Computed values

- reaction between surface-bound PtCl2(CO)2 and SiH3 yielding PtCl(CO)2 and SiH3Cl adsorbates on the Si-terminated (011) face of PtSi (axes chosen so that b < a < c): rev-vdW-DF2 (remark: this method puts whole depositions too far uphill; a pose with a barely broken bond is lower; a bond is so stretched that an adsorbate may be little more than its pieces) reaction energy (each species adsorbed separately) 0.12 eV
- aluminum (Al), O_i defect, in the lowest-energy configuration along its migration path: RPBE (remark: the same calculation in PBEsol missed its lab check) isotropic principal value of the elastic dipole (positive if it expands the crystal) 4.3 eV
- gaseous AsH2Cl, name: chloroarsine: PBE0-D3(BJ)//ωB97X-D3(BJ) (remark: not checked against measurements) adiabatic ionization energy 9.76 eV, adiabatic electron affinity 0.89 eV, anion vertical detachment energy 2.34 eV
- dissociation of [Zn(OH)(H2O)5]⁺ into [Zn(OH)2(H2O)3], H2O and H⁺ in water: ωB97M-V/SMD//B3LYP-D4 with 12 explicit outer waters plus a DLPNO-CCSD(T) correction found without them (remark: the same calculation in ωB97M-V/SMD missed its lab check; the method's mean absolute error on like measurements is 1.9 log units) pKa at 25 °C 8.2
- zinc blende Al0.67Sc0.33N with In on 16.7% of the cation sites, stress-free, one quasi-random Al24Sc16In8N48 cell: r2SCAN+rVV10 mean Bader charge of Al 2.48 e, mean Bader charge of Sc 1.87 e, mean Bader charge of In 1.48 e, mean Bader charge of N -2.11 e
- single gas-phase pair of neutral O and Ag atoms, lowest unrestricted SCF solution located: scalar-relativistic r2SCAN expectation value of S² (1.1 Å apart) 0.75, expectation value of S² (1.2 Å apart) 0.75, expectation value of S² (1.3 Å apart) 0.75, expectation value of S² (1.4 Å apart) 0.76, expectation value of S² (1.5 Å apart) 0.76, expectation value of S² (1.6 Å apart) 0.76
- gas-phase dissociation InMe2(NH3) → InMe2 + NH3: ωB97M-V//ωB97X-D3(BJ) (remark: not checked against measurements) bond dissociation energy at 0 K 0.50 eV
- molybdenum cluster (n = 4) on a bare monoclinic-phase HfO2(-111) substrate, most favorable adsorption geometry found, cluster unreacted with the surface: rev-vdW-DF2 (remark: the same calculation in r2SCAN+rVV10 missed its lab check) energy per atom relative to the bulk metal 2.51 eV, binding energy per atom against free atoms (positive if bound) 4.25 eV, energy to split into adsorbed clusters of 2 and 2 atoms 2.77 eV